Computed values

wurtzite CdS (space group P63mc), Ge on S's site
functional: r2SCAN+rVV10
d_min(Ge–S), q = +4: 2.47 Å
germanium displacement from the lattice site in the +4 charge state: 2.01 Å
d_min(Ge–S), q = +2: 2.51 Å
germanium displacement from the lattice site in the +2 charge state: 2.41 Å